First-principles data

When tetragonal Ag2CoI4 (P-42m) (all spins aligned parallel) is calculated with PBEsol, the max. atomic spin moment m_s is 2.298 μ_B.

We ran WC on rhombohedral NaLi2CrF6 (R-3) (in the NaLi2MoF6 lattice) and found that its max. atomic spin moment m_s is 2.772 μ_B.